DFT results

Compound & Symmetry & System & Functional & Result \\
\hline
AlAsGaSb & #25 & tin replacing gallium, 1 out of 8 & PET-OMat-S (machine-learned potential) & energy of substitution 0.63 eV \\
As$_{6}$GaIn$_{5}$ & #6 & - & DFT-LDA & crystal density 5.697 g/cc; average nearest-neighbor distance 2.551 Å; a-axis lattice constant 7.311 Å; lattice parameter b 4.216 Å; unit-cell parameter c 10.34 Å; conventional unit-cell parameter β 90.05 degrees \\